Calculated properties

monoclinic PdSO4 in C2/c, point defect H_i by DFT-HSE06 => transition level ε(+/0) measured from the VBM 2.17 eV, transition level ε(+/0) measured down from the CBM 0.98 eV, transition level ε(0/−) measured from the VBM 2.76 eV, transition level ε(0/−) measured down from the CBM 0.39 eV
WS2 in P-6m2, S vacancy, site 2g at 0 0 0.4 by r²SCAN+rVV10 with HSE06 band edges (remark: further charges may be stable) => transition level ε(0/−) measured from the VBM 1.32 eV, transition level ε(0/−) measured down from the CBM 0.36 eV